First-principles data

Calculations on a Zn atom (bonded to 4 O; 3.66 Å from the defect) at interstitial H (charge +1; as a hydroxyl; nearest metals Ga at 2.3 Å, Ga at 2.5 Å, In at 3.2 Å, Ga at 3.4 Å and In at 3.5 Å) in amorphous InGaZnO4 quenched at 270 K/ps with r²SCAN (remark: such values missed their lab check; a learned potential made the glass; includes a lasting rearrangement of the glass) yield a ⁶⁷Zn quadrupole coupling constant (C_Q) of 18.8 MHz and an EFG asymmetry parameter η of 0.87.